DFT results

Within a learned potential, on slabs that it relaxed and DFT didn't, BaCu2CdO4 (I-42m) (face: (0 0 1)) is found to have a mean surface energy of the equilibrium shape, from slabs that a learned potential relaxed and DFT didn't of 0.94 J/m², a share of the equilibrium shape on its main form of face, from slabs that a learned potential relaxed and DFT didn't of 50 %, a flatness of the equilibrium shape, from slabs that a learned potential relaxed and DFT didn't of 1.16, an elongation of the equilibrium shape, from slabs that a learned potential relaxed and DFT didn't of 1, a sphericity of the equilibrium shape, from slabs that a learned potential relaxed and DFT didn't of 0.95 and a share of the equilibrium shape on {001}, from slabs that a learned potential relaxed and DFT didn't of 0.00 %. PbBiAl2O5F (P4/m) was studied in a learned potential, on slabs that it relaxed and DFT didn't, where its mean surface energy of the equilibrium shape, from slabs that a learned potential relaxed and DFT didn't equals 0.53 J/m², its share of the equilibrium shape on its main form of face, from slabs that a learned potential relaxed and DFT didn't equals 79 %, its flatness of the equilibrium shape, from slabs that a learned potential relaxed and DFT didn't equals 1, its elongation of the equilibrium shape, from slabs that a learned potential relaxed and DFT didn't equals 2.26 and its sphericity of the equilibrium shape, from slabs that a learned potential relaxed and DFT didn't equals 0.79.